With MS-B86bl, we obtain for Kr (space group No. 194) (at 4 GPa) a directionally averaged hole effective mass (harmonic mean) of 1.427 m_0. Calculations on Lu3AlO6 (space group No. 36) (+2.4% biaxial strain in the (100) plane) with r²SCAN (remark: doubtful) yield a directionally averaged hole effective mass (harmonic mean) of 1.837 m_0. Calculations on Li2MgSiS4 (space group No. 82) (+2% biaxial strain in the (001) plane, other dimensions held) with HSE (remark: doubtful) yield a directionally averaged hole effective mass (harmonic mean) of 1.316 m_0. With GGA-PBEsol, we obtain for Al7PAs2Sb4 (space group No. 160) (at 6 GPa) a directionally averaged hole effective mass (harmonic mean) of 0.285 m_0. Calculations on Cs2NpI6 (space group Fm-3m) with PBEsol+SOC yield a directionally averaged hole effective mass (harmonic mean) of 3.096 m_0, a largest local magnetic moment (spin contribution) of 2.939 μB and a max. abs. orbital moment on a single atom of 3.906 μB. With GGA-PBEsol, we obtain for Hf3Pt2NiSi3 (space group No. 156) (remark: doubtful) a directionally averaged hole effective mass (harmonic mean) of 1.189 m_0. With AM05, we obtain for Ga2Te5 (space group No. 87) (+2.25% shear strain between [001] and [100]) (remark: doubtful) a directionally averaged hole effective mass (harmonic mean) of 0.309 m_0. Calculations on BaBiSe2F (space group No. 129) with GLLB-SC yield a directionally averaged hole effective mass (harmonic mean) of 0.305 m_0. With mTASK, we obtain for GeTeF6 (space group No. 148) (at 10 GPa) a directionally averaged hole effective mass (harmonic mean) of 0.531 m_0. With r²SCAN, we obtain for Cd3HgSe4 (space group Pmm2) a directionally averaged hole effective mass (harmonic mean) of 0.151 m_0. Calculations on ZrPd2O6 (space group No. 162) with r²SCAN yield a directionally averaged hole effective mass (harmonic mean) of 1.438 m_0, a VRH shear modulus G of 92.84 GPa, a polycrystalline Young's modulus (Hill) of 243.8 GPa, a c11 of 355.8 GPa and a c12 of 173.9 GPa. With r²SCAN, we obtain for K2BaTa2O7 (space group No. 139) a directionally averaged hole effective mass (harmonic mean) of 1.690 m_0. Calculations on Ta2O5 (space group No. 12) (-2.25% biaxial strain in the (010) plane, other dimensions held) with WC yield a directionally averaged hole effective mass (harmonic mean) of 1.221 m_0. Calculations on Ba2ZnO3 (space group No. 71) (-1% uniaxial strain along [100]) with MGGAC (remark: doubtful) yield a directionally averaged hole effective mass (harmonic mean) of 1.728 m_0. With r2SCAN+D3(BJ), we obtain for Al2Se3S2 (space group No. 8) (-1% uniaxial strain along [010]) (remark: doubtful) a directionally averaged hole effective mass (harmonic mean) of 2.343 m_0. Calculations on CBr4 (space group No. 121) (at 3 GPa) with r2SCAN+D3(BJ) yield a directionally averaged hole effective mass (harmonic mean) of 1.024 m_0.